rutile germanium oxide, +0.75% equibiaxial strain in (001)
functional: PW91
computed minimum vertical band gap: 1.486 eV
experiment: unstrained GeO2 (rutile, P42/mnm): band gap = 4.68 eV

antifluorite lithium sulphide, -3% axial strain in the [111] direction
functional: PBE0@PBE
computed minimum vertical band gap: 6.059 eV